Computed values

amorphous HfO2 with 6.7 OH per nm², reaction O-H* + Hf(NMe2)4 → O-Hf(NMe2)3* + HNMe2 (Hf(NMe2)4 = tetrakis(dimethylamido)hafnium) at a full inhibitor layer of methanethiol (bound by MeSH + OH* → CH3S* + H2O; 3.3 per nm²), less one molecule per cell,, 1.19 nm² cell by r2SCAN+rVV10 (remark: not checked against measurements; one patch of a glass that a learned potential made) -> transition-state energy (relative to the separated reactants) -1.21 eV, activation barrier (from the adsorbed state) 0.03 eV, shift of the transition-state energy by the inhibitor (inhibited less uninhibited surface, each at its best site) 0.84 eV, reaction energy (from the separated reactants to the adsorbed products) -1.83 eV, reaction energy (from the separated reactants to the separated products) -1.72 eV
pristine Ru(0001), reaction Ru(tmm)(CO)3 → C7H5O3Ru* + H* (by C-H scission; Ru(tmm)(CO)3 = tricarbonyl(trimethylenemethane)ruthenium) at a full inhibitor layer of ethanol (bound by EtOH → C2H5O* + ½ H2; 5.7 per nm²), in-plane cell area 1.57 nm² by optB88-vdW//r2SCAN+rVV10 (remark: not checked against measurements; an unconfirmed saddle; the inhibitors move aside, over an unknown barrier) -> transition-state energy (relative to the separated reactants) 0.83 eV, activation barrier (from the adsorbed state) 1.40 eV, shift of the transition-state energy by the inhibitor (inhibited less uninhibited surface, each at its best site) 3.55 eV
a-Al2O3 (7.2 OH/nm²), reaction O-H* + MoF6 → O-MoF5* + HF at a full inhibitor layer of (dimethylamino)trimethylsilane (bound by SiMe3(NMe2) + H* → SiC3H9* + C2H7N; 2.7 per nm²), less one molecule per cell,, in-plane cell area 1.11 nm² by rev-vdW-DF2//r2SCAN+rVV10 (remark: not checked against measurements; one patch of a glass that a learned potential made; the slab has a lower form) -> transition-state energy (relative to the separated reactants) -0.08 eV, activation barrier (from the adsorbed state) 0.63 eV, shift of the transition-state energy by the inhibitor (inhibited less uninhibited surface, each at its best site) 0.76 eV, reaction energy (from the separated reactants to the adsorbed products) -1.34 eV, reaction energy (from the separated reactants to the separated products) -1.01 eV
organosilicate glass (SiCOH) with one methyl group to three Si (modelled as Si30C10O55H30), reaction Si-CH3 + HF → Si-F + CH4 of one molecule with one Si-CH3 bond, at one 1.84 Å bond picked as typical, with the attacked Si bonded to 3 O and 1 C, and the leaving C to 3 H and 1 Si at angles of 111°, 111° and 111° to the bond by PBE0-D3(BJ) on r2SCAN+rVV10 geometries (remark: barely checked against measurements; the glass is a bond-switching model; probably about 0.2 eV too low, to judge by coupled cluster on molecules) -> transition-state energy (relative to the free gas and the empty glass) 1.54 eV, activation barrier (from the molecule's lowest state beside the bond) 2.04 eV
pristine W(110), reaction [C4H9N]H* + HfCp(NMe2)3 → [C4H9N]Hf(C5H5)(NMe2)2* + HNMe2 (HfCp(NMe2)3 = (cyclopentadienyl)tris(dimethylamido)hafnium) at a full inhibitor layer of butylamine (bound by BuNH2 → C4H10N* + ½ H2; 6.1 per nm²), in-plane cell area 1.48 nm² by r2SCAN+rVV10 (remark: not checked against measurements; from a constrained structure, not a true saddle) -> transition-state energy (relative to the separated reactants) 11.68 eV, activation barrier (from the adsorbed state) 12.29 eV
a-SiO2 (4.1 OH/nm²), reaction O-[C3H9Si]* + MoO2Cl2 → O-MoOCl2(O[C3H9Si])* at a full inhibitor layer of hexamethyldisilazane (bound by SiMe3(NHSiMe3) + H* → SiC3H9* + SiC3H11N; 2.8 per nm²), in-plane cell area 1.45 nm² by ωB97M-V//r2SCAN+rVV10 (remark: not checked against measurements; one patch of a glass that a learned potential made; the slab has a lower form) -> transition-state energy (relative to the separated reactants) 1.02 eV, activation barrier (from the adsorbed state) 1.48 eV, reaction energy (from the separated reactants to the adsorbed products) -0.32 eV
W native oxide, modeled as a-WO3 with 4.1 OH/nm², reaction O-H* + Ru(EtCp)2 → O-Ru(EtCp)* + EtCpH (Ru(EtCp)2 = bis(ethylcyclopentadienyl)ruthenium) at a full inhibitor layer of butylphosphonic acid (bound by BuPO3H2 + OH* → PC4H10O3* + H2O; 1.4 per nm²), in-plane cell area 1.46 nm² by rev-vdW-DF2//r2SCAN+rVV10 (remark: not checked against measurements; from a constrained structure, not a true saddle; one patch of a glass that a learned potential made) -> transition-state energy (relative to the separated reactants) 0.37 eV, shift of the transition-state energy by the inhibitor (inhibited less uninhibited surface, each at its best site) 0.37 eV
clean (100)-oriented TiN surface, reaction Ru(tmm)(CO)3 → Ru(tmm)(CO)2* + CO* (Ru(tmm)(CO)3 = tricarbonyl(trimethylenemethane)ruthenium) at a full inhibitor layer of methanethiol (bound by MeSH → CH3S* + ½ H2; 6.2 per nm²), less one molecule per cell,, in-plane cell area 1.78 nm² by r2SCAN+rVV10 (remark: not checked against measurements; an unconfirmed saddle; other bonds change too) -> transition-state energy (relative to the separated reactants) 2.10 eV, activation barrier (from the adsorbed state) 2.46 eV, shift of the transition-state energy by the inhibitor (inhibited less uninhibited surface, each at its best site) 2.87 eV